{"compound": "amorphous indium gallium oxide with an atomic In:Ga ratio of 1:5", "system": "Ga atom (neighbours O at 1.85, 1.85 and 1.95 Å; H at 1.54 Å; nearest metal In at 2.95 Å; 1.54 Å from the defect) at an O vacancy holding one H (charge -1; as H on metal; the missing O was bonded to 1 In and 2 Ga; nearest metals In at 1.8 Å, Ga at 2.0 Å, Ga at 2.2 Å, Ga at 3.3 Å and Ga at 3.5 Å)", "method": "r²SCAN", "remark": "not checked against measurements; a learned potential made the glass; metals trap two of the electrons, and in HSE06 such forms are almost never as stable as charge +1; without the cell's charged background, about 0.2 eV higher per unit of positive charge; with the core hole its sign may differ", "ΔE_B(Ga 1s, initial state) with respect to the pristine-film Ga average [eV]": -0.22, "Ga 1s binding energy shift in the initial-state approximation, relative to the same atom without the defect [eV]": -0.22}
{"compound": "m-HfO2(001), bare and reconstructed, then with O replaced by 2 Br at 2.8 per nm²", "system": "recoil ejection of Br from the surface, bromine at the very top of the slab, attached through 1 Br–Hf bond, recoiling perpendicularly outward, 0 K, 1.06 nm² cell", "method": "r²SCAN+rVV10 on r²SCAN geometries", "remark": "not checked against measurements", "neutral Br removal energy at frozen geometry [eV]": 5.13}
{"compound": "HI* → H* + I* on PF3-precovered Rh(111) (3.0 PF3/nm²)", "system": "surface cell area 1.01 nm²", "method": "harmonic transition-state theory on optB88-vdW//rev-vdW-DF2", "remark": "the same calculation in rev-vdW-DF2 missed its lab check on clean surfaces' barriers; any barrier to entering the layer is left out; the saddle is mainly another motion than the bond's breaking", "log10 of the reactive sticking coefficient at 300 °C, neglecting site blocking by the layer": 0.0}
{"compound": "aqueous half-reaction [PtCl2(OH)4]²⁻ + 2 H⁺ + 2 e⁻ → [PtCl2(OH)2]²⁻ + 2 H2O", "method": "r²SCAN-D4/SMD//B3LYP-D4 with no outer waters", "remark": "the same calculation in ωB97M-V/SMD missed its lab check; the method's mean absolute error on like measurements is 0.26 V", "E⁰ vs. standard hydrogen electrode [V]": 0.76}
{"compound": "diamond cubic Si", "space_group": "Fd-3m", "system": "Cl on Si's site, charge 0, spin 1/2, about C1 symmetry", "method": "HSE", "remark": "may be spin-contaminated", "total net spin on chlorine atoms [electrons]": 0.06, "total net spin on silicon atoms [electrons]": 0.94}
{"compound": "monoclinic ZrO2", "space_group": "P21/c", "system": "Cl on O's site next to interstitial H, charge -1, spin 1/2, on the O site with 3 Zr at a mean 2.09 Å, about C1 symmetry, nucleus: Zr with 7 O at 2.05 to 2.34 Å and 1 Cl at 3.28 Å, 4.02 Å from the atom with the most spin", "method": "PBEsol on HSE06 geometries", "site spin magnetisation (Voronoi-cell integration) [electrons]": 0.038}
{"compound": "amorphous In-Ga-Zn oxide (In:Ga:Zn = 1:1:4)", "system": "O atom (bonded to 4 Zn at 1.95 to 2.01 Å), defect-free, quenched sample 5", "method": "r²SCAN", "remark": "such values missed their lab check; a learned potential made the glass", "¹⁷O quadrupolar coupling constant C_Q [MHz]": -1.71, "quadrupolar asymmetry": 0.83}
{"compound": "bare molybdenum (110) substrate", "system": "band of the twist of CH2 bonded to C and two Mo (mixed with the twist of CH2 bonded to C and three Mo; rock of CH2 bonded to C and two Mo; one mode per cell) at the reacting site after the step Et* → CH2=CH2* + H* (earlier: Et is adsorbed alone), cell area 1.1 nm²", "method": "rev-vdW-DF2", "remark": "not checked against measurements; the product may have lower forms", "IR intensity per cell with the field normal to the surface [km/mol]": 0.0}
{"compound": "ring opening of adsorbed cyclo[CH(CH3)CH2N(CH3)2SiHO] to SiHOCH(CH2N(CH3)2)(CH3)* on Ni(111)", "method": "RPBE//rev-vdW-DF2", "remark": "not checked against measurements", "reaction energy at infinite separation of the adsorbed species [eV]": 0.59}
{"compound": "Br-doped 2H-MoS2 (P63/mmc) with 2.08% of S sites substituted (7.7×10²⁰ cm⁻³)", "system": "bulk layered crystal, periodic array of neutral dopants, at the undoped r2SCAN+rVV10 lattice, a competing form, site symmetry m", "method": "r²SCAN+rVV10", "remark": "not checked against measurements", "energy referenced to the most stable defect geometry with local symmetry 3m [eV]": -0.03, "average Br nearest-neighbor distance [Å]": 2.667, "shortest nearest-neighbour bond length at the bromine atom [Å]": 2.608, "longest bond distance from Br to its first coordination shell [Å]": 2.785, "Br off-center displacement [Å]": 0.33, "M_tot per dopant [Bohr magnetons]": 0.98}
{"compound": "alpha-aluminum(III) oxide", "system": "technetium substitutional on aluminum, net spin moment: 1 μB for charge +3, 2 μB for charge +2", "method": "DD-r²SCAN", "remark": "such barriers missed their lab check, and real ones can be far lower", "height of the crossing point above the initial-state minimum in the configuration coordinate diagram, hole capture at q = +2 [eV]": 0.02, "Marcus-theory energy barrier to hole capture, initial charge +2 [eV]": 0.02}
{"compound": "amorphous gallium zinc oxide with an atomic Ga:Zn ratio of 2:1", "system": "O atom (neighbours Ga at 1.88 Å (which has 4 O), Ga at 1.88 Å (4 O), Ga at 2.03 Å (5 O); 3.34 Å from the defect) at an O vacancy (charge 0; the missing O was bonded to 2 Ga and 2 Zn; nearest metals Zn at 2.1 Å, Ga at 2.2 Å, Ga at 2.2 Å, Zn at 2.3 Å and Ga at 3.5 Å), spectral broadening 1 eV, measured ZnO peak used as the energy calibration standard", "method": "r²SCAN with half a core hole", "remark": "such values missed their lab check; a learned potential made the glass", "O K-edge XANES onset energy at σ = 0.25 Mb [eV]": 532.46, "O K-edge XAS centroid (528–548 eV) [eV]": 539.11, "X-ray absorption peak energy E_p (O K edge, 1st of 2 peaks) [eV]": 534.3, "absorption peak position E_peak at the O K edge (peak 2 of 2) [eV]": 540.0}
{"compound": "Ge dangling bond bonded to two Si atoms and one Ge atom near the interface between SiO2 and fully relaxed Si0.5Ge0.5(001)", "system": "0.5 Å into the Si0.5Ge0.5 from interface 2, total charge 0, reaction: Ge• + HCl → Ge-Cl + H", "method": "HISS", "remark": "one path at one site in one model; the released atom ends up bonded, not free; not checked against measurements", "energy of the final state relative to the initial state [eV]": -0.62}
{"compound": "short-circuited metal-insulator-metal stack (metal: Mo(110), insulator: wurtzite Al0.67Sc0.33N(0001))", "system": "8 cation planes thick, ordered alloy with zigzag chains of the rarer cation, bcc Mo strained to fit the film, abrupt single-domain model, with Ta in place of the metal of the electrode's first plane at its top interface, polarized toward the top interface", "method": "PBEsol with a finer k-mesh on r²SCAN+rVV10 geometries", "remark": "the same calculation in HSE06 missed its lab check", "n-type SBH (polarization away from the interface) [eV]": 0.82, "electron SBH at the interface on the head side of the polarization vector [eV]": 1.19, "hole Schottky barrier height with polarization pointing away from the interface [eV]": 2.05, "depth of the valence-band maximum below the electrode Fermi level (P toward the interface) [eV]": 1.67}
{"compound": "HI adsorbed on Ir(111) with a precoverage of 2.9 CH2CHCH2 nm⁻²", "system": "surface cell area 1.03 nm²", "method": "rev-vdW-DF2", "remark": "this method missed its lab check on clean surfaces; an adsorbed state may be short-lived", "adsorption energy, with more negative values meaning stronger binding [eV]": -0.66, "adsorption energy difference from the bare surface (positive if weaker) [eV]": 0.05}
{"compound": "α-germanium", "system": "iron on a lattice site, at the measured lattice, charge -2, spin 2, about D2d symmetry, nucleus: Ge with 4 Ge at 2.43 to 2.46 Å, 4.01 Å from the atom with the most spin, mean of 4 alike", "method": "PBEsol on HSE06 geometries", "remark": "another electronic state than HSE06's; the isotropic part lacks core polarization", "⁷³Ge Fermi contact hyperfine interaction [MHz]": -5.30, "anisotropic ⁷³Ge hyperfine coupling constant b (A∥ = a + 2b) [MHz]": -0.33}